When bis(ethylbenzene)molybdenum adsorbed on OH-terminated amorphous Al$_2$O$_3$ (7.2 OH nm⁻²) (slab cell with a surface area of 2.22 nm²) is calculated with r2SCAN+rVV10 (remark: one patch of a glass that a learned potential made; the slab has a lower form), the d(H_ads–Al_surf), shortest is 2.77 angstrom and the sum of the Bader net atomic charges over the adsorbed molecule is 0.02 e.